compound  space group  case  functional  remark  result
ordered Hf0.5Zr0.5O2  Pc  nitrogen-aluminum pair (N_O–Al_Zr), polar orthorhombic phase, Hf and Zr in alternate (001) planes, charge -1, spin 1/2, on the O site with 1 Hf and 2 Zr at a mean 2.11 Å, about C1 symmetry, nucleus: O with 2 Zr at 2.02 to 2.20 Å and 1 Hf at 2.12 Å, 2.7 Å from the atom with the most spin  DD-PBE0 on HSE06 geometries  -  isotropic ¹⁷O HFCC -13.1 MHz; ¹⁷O anisotropic hfi parameter (A∥ − a)/2 -7.24 MHz; ¹⁷O C_Q 1.46 MHz; N↑ − N↓ in the atom's Voronoi cell 0.043 electrons
a free-standing (101) film of 6 cation layers cut from tetragonal (P42/nmc) ZrO2  -  indexed on a 3.6 × 3.6 × 5.2 Å cell, bare, doped with 2 Sc for Zr and 1 O vacancy per 45 Å² cell, dopants in the middle layers  r²SCAN+rVV10  not checked against measurements; the doped film is only metastable; includes a rearrangement of a face  energy of solution of Sc from cubic bixbyite Sc2O3, releasing monoclinic ZrO2 0.521 eV per Sc; abs. change in face-to-face E_vac offset (doped vs. undoped) 0.36 eV
bare β-Ga2O3 (010) surface  -  C atom (in C4H10AlO; bonded to H, O and 2 C) of reacted AlMe2(OiPr) (split into C4H10AlO (on Ga and O) and CH3 (on Ga)), coverage 0.73 × 10¹⁴ cm⁻²  PBEsol ΔSCF on r²SCAN+rVV10 geometries  its lab check passed, but had no case like this; the surface is metastable, as it has a lower form; other products may be lower  E_B(C 1s) (adsorbate-free surface E_vac = 0, calibrated to one experimental line) 291.93 eV
alpha-quartz germanium(IV) oxide  -  silicon-fluorine pair (Si_Ge–F_O), charge 0, spin 1/2, about C1 symmetry, nucleus: O with 2 Ge at 1.74 to 1.78 Å, 1.78 Å from the atom with the most spin  r²SCAN on HSE06 geometries  this charge is never the stable one; in a test radical the isotropic part was over 25% off the all-electron value  isotropic ¹⁷O HFCC -65.6 MHz; ¹⁷O anisotropic hfi parameter (A∥ − a)/2 -21.8 MHz
bare ruthenium (0001) substrate  -  band of the rock of CH3 bonded to three Ru (the lower in wavenumber of 2 such; one mode per cell) at the reacting site after the step AlMe2(OiPr) → AlMe(OiPr)* + Me*, A_cell = 1.0 nm²  rev-vdW-DF2  such values missed their lab check in r2SCAN+rVV10; the product may have lower forms  band position (harmonic approximation) 441 cm⁻¹
zircon (ZrSiO4)  -  yttrium-phosphorus pair (Y_Zr–P_Si), charge +1, spin 1/2, about Cs symmetry, nucleus: O with 1 Si at 1.69 Å, 1 Zr at 2.28 Å and 1 Y at 2.50 Å, with the most spin  hybrid DFT (HSE06)  -  isotropic ¹⁷O HFCC -45.4 MHz; ¹⁷O anisotropic hfi parameter (A∥ − a)/2 -112 MHz; ¹⁷O C_Q -12.4 MHz; η 0.58; N↑ − N↓ in the atom's Voronoi cell 0.739 electrons; s-projected spin magnetization within the atom's PAW sphere 0.011 electrons
unsupported (110) slab of rutile GeO2 (space group P42/mnm) containing 6 cation layers  -  2×1 cell, bare, 2 La and 1 V_O per 36 Å² cell with La substituted for Ge, dopants in the middle layers  r²SCAN+rVV10  not checked against measurements  solution energy (taking up hexagonal La2O3 and giving off rutile GeO2) 0.831 eV per La; abs. change in face-to-face E_vac offset (doped vs. undoped) 1.75 eV
hexagonal SiC (4H, P6₃mc) containing 7.6×10²⁰ Se atoms/cm³ in place of 1.56% of the C atoms  -  periodic array of neutral dopants, hexagonal site beside 4 Si, at the undoped r2SCAN lattice, site symmetry m, no SOC  HSE06 on r²SCAN geometries  not checked against measurements  computed bandgap of the undoped material 3.136 eV
the aqueous cleavage of the Si-Si bond of Si(SiH3)F2-SiH3 (a cluster model of silicon) by water  -  6 further explicit waters, in pure water, associative path  ωB97M-V/SMD//B3LYP-D4  this method missed its lab check  gas-phase electronic contribution to the activation free energy at 25 °C 66.2 kJ/mol; continuum solvation term of the activation Gibbs energy ΔG‡ at 25 °C -52.0 kJ/mol; ΔZPE term of the free-energy barrier ΔG‡ at 25 °C 1.7 kJ/mol; ΔH‡_thermal (25 °C, excl. ZPE) -2.0 kJ/mol; entropic contribution (−TΔS‡) to the Gibbs free energy of activation at 25 °C 52.2 kJ/mol
vitreous Ta3N5  -  one H2 molecule, most stable location in one simulation box, center-to-nearest-atom distance in undisturbed glass: 2.48 Å, shortest contact: H···N 2.41 Å  r²SCAN+rVV10  not checked against measurements; a learned potential made the glass; for the intact gas, which may also react with the glass  ΔE_sol (free gas → dissolved state, negative if exothermic) 0.19 eV; vibrational zero-point contribution to the solution energy E_sol 0.15 eV
amorphous In-Zn-O with In:Zn = 1:5  -  O atom (bonded to 1 In and 3 Zn; 3.19 Å from the defect) at an O vacancy (charge 0; the missing O was bonded to 1 In and 3 Zn; nearest metals Zn at 1.5 Å, Zn at 2.0 Å, Zn at 2.4 Å, In at 2.5 Å and Zn at 3.1 Å)  DFT (r2SCAN)  not checked against measurements; a learned potential made the glass; with the core hole its sign may differ  O 1s BE shift (initial state only) vs. mean O BE of the defect-free film 0.54 eV; O 1s BE shift (initial state only, same atom, defective minus pristine) 0.07 eV
aqueous Si-O scission with H2PO4⁻ as the etching species (Si(OSiH3)(OH)2-OH cluster for SiO2)  -  3 additional explicit water molecules, 1 M etchant, associative mechanism  LC-ωPBE-D3(BJ)/SMD//B3LYP-D4  this method missed its lab check  Gibbs free energy change from the separated reactants to the product complex at 25 °C -3.3 kJ/mol
fluorinated wurtzite ZnO(10-10) (F coverage 11.9 nm⁻²)  -  surface Zn atom (bonded to 2 F and O, and to N of the adsorbate; 0.2 Å below the adsorbate-free surface's top heavy atom) beside intact adsorbed aniline, coverage 0.75 × 10¹⁴ cm⁻²  r²SCAN ΔSCF on r²SCAN+rVV10 geometries  its lab check passed, but had no case like this; the surface is metastable, as it has a lower form; its calibration, in a metal, may not carry over; a bond of the surface opens  E_B(Zn 2p3/2) (adsorbate-free surface E_vac = 0, calibrated to one experimental line) 1028.64 eV
AlN(10-10), with one NH2 on each top Al and one H on each top N  -  band of the bend of NH bonded to three Al (the 2nd highest in wavenumber of 4 such; one mode per cell) at the reacting site before the step N-H* + N-Hf(NH2)3* → (N)2Hf(NH2)2* + NH3 (earlier: HfCl4 binds at N-H and loses Cl as HCl, then NH3 replaces the grafted group's Cl with NH2, releasing HCl (three times)), 0.9 nm² cell  DFT-PBEsol  not checked against measurements; another conformer than in r2SCAN+rVV10  IR intensity per cell with the field normal to the surface 0.0 km/mol
wurtzite gallium mononitride  P6_3mc  vacancy-manganese pair (V_N–Mn_Ga), M_tot = 5 μ_B at q = 0, M_tot = 4 μ_B at q = -1  hybrid DFT (HSE06)  -  configuration-coordinate difference ΔQ between the q = 0 and q = -1 equilibrium geometries 2.81 amu^½ Å; largest atom displacement on changing charge state, 0/-1 0.21 Å
amorphous Ga-Zn-O with Ga:Zn = 1:2  -  Zn atom (bonded to 4 O; 2.97 Å from the defect) at interstitial H (charge -1; as a hydroxyl; nearest metals Ga at 2.3 Å, Ga at 2.5 Å, Ga at 2.5 Å, Zn at 3.0 Å and Zn at 3.5 Å)  LAK on r²SCAN geometries  such values missed their lab check; a learned potential made the glass; metals trap two of the electrons, and in HSE06 such forms are almost never as stable as charge +1  C_Q(⁶⁷Zn) -14.0 MHz